Calculated properties

r2SCAN run on N-terminated rock-salt TiN(111) / bcc W(110) junction, listed from the bottom up, matched at 9:10 surface cells, strained by up to 0.9%, close-packed rows parallel (remark: an idealized interface) finished: net Bader charge per area of the lower TiN = -10.8 e/nm², net Bader charge per area of the upper W = 10.8 e/nm²